DFT results

Crystal & Symmetry & Case & Method & Remark & Result \\
\hline
TiCuAl$_2$ & R3m, No. 160 & - & PBEsol & - & c-axis resistivity–mean free path product 30.83 10⁻¹⁶ Ω m² \\
3R-MoSe$_2$ & - & -0.75% biaxial strain in the (0001) plane & rev-vdW-DF2 & - & cell volume per atom 20.9 A^3/atom \\
W3Ta3Co7 & R3m & - & PET-OMat-S (machine-learned potential) & without LO-TO splitting & ω$_{max}$(Γ) 352 cm⁻¹ \\
ordered Ta$_{0.75}$Nb$_{0.25}$C & C2/m, No. 12 & +1% uniaxial strain along [001], other dimensions held & PBEsol & - & density of states N(E) averaged over approximately E$_F$ ± 0.2 eV 0.334 states/eV per atom \\
Fe$_3$Co$_3$Pt$_2$ & Pmmm, No. 47 & +2.25% uniaxial strain along [100] & PBEsol & - & magnetic moment per atom 1.76 μ_B/atom \\
Nb$_2$CN & P4/nmm, No. 129 & -1.6% uniaxial strain along [001] & PET-OMAD-S (machine-learned potential) & - & cell volume per atom 10.7 A^3/atom \\
Hg3Se2Te & P3m1 & - & LDA & - & cell volume per atom 30.0 A^3/atom \\
ScPtSn$_2$ & P4/mmm, No. 123 & - & PBEsol & doubtful & average electron speed at the Fermi level 6.078 10⁵ m/s \\